Computed values

| crystal | symmetry | functional | formation energy from the elements [eV/atom] |
|---|---|---|---|
| Al₂BeSiO₆ | P4₂/nmc | r²SCAN | -3.15 |
| Po₃Se₄ | C2/c | r2SCAN+rVV10 | 0.00 |